Computed values

| Formula | Symmetry | Method | Crystallographic density Dx [g cm⁻³] | Formation energy with respect to competing phases [meV/atom] | Cohesive energy Ec [eV atom⁻¹] |
|---|---|---|---|---|---|
| hexagonal PbSeHI | P6_3mc | r2SCAN+rVV10 | 5.58 | 53 | 2.79 |